[DFT (PBEsol)] L12 FePd3 in Pm-3m, Ni-on-Fe substitution, 1 out of 8 (remark: doubtful): substitution energy = 0.36 eV
[OFR2] In2PSb in Pm: computed gap between filled and empty levels = 0.000 eV
[DFT (LDA)] Cd3PbSSeTe2 in Fmmm (remark: doubtful: it includes the strain energy of another functional's geometry): formation energy = -0.36 eV per atom
[r2SCAN+rVV10] Sn4GeS5Se5, neutral S monovacancy (site 1 of 5) in a sheet, 30-atom host supercell (remark: doubtful: the moment doesn't fit the electron count, so bands are partly filled on this k-mesh): net spin moment of the cell = 0.667 μB, largest spin moment on one atom = 0.112 μB